Calculated properties

Calculations on a bilayer of ZrSSe (S-Zr-Se from the bottom) on GaSe midway between AbbA BcA and AbbA CaB stacking (stacking notation starts at the bottom, capitals mark anions, common in-plane lattice imposed on the layers) with rev-vdW-DF2 (remark: not checked against measurements; sensitive to the choice of valence shells) yield an energy relative to AbbA BcA stacking of 20.06 meV per unit cell and an interlayer spacing between the facing atomic planes of 3.203 Å.

With r²SCAN+rVV10, we obtain for a parallel bilayer of MgCl2 on GaS midway between AbbA BcA and AbbA CaB stacking (stacking notation starts at the bottom, capitals mark anions, common in-plane lattice imposed on the layers) (remark: not checked against measurements) an energy relative to AbbA BcA stacking of 10.83 meV per unit cell, an interlayer spacing between the facing atomic planes of 3.280 Å and an electrostatic potential step (vacuum above minus below) of 81.6 mV.